{"compound": "Zr2SSe3", "space_group": "C2/m", "method": "rVV10", "average of the 6 shortest interatomic distances from the Zr site [angstrom]": 2.690}
{"compound": "Zr2SSeTe2", "space_group": "Pm", "method": "r2SCAN+D3(BJ)", "average of the 6 shortest interatomic distances from the Zr site [angstrom]": 2.766}